With DFT (r2SCAN), we obtain for Ba3 N4 Zn3 (space group P-1, no. 2) a largest local moment of 0.21 μB, a saturation magnetization of 0.00 T, a magnitude of the spin polarization at the Fermi level of 0.00 % and a lowest energy among non-FM spin configurations, referenced to FM of -24 meV per magnetic atom.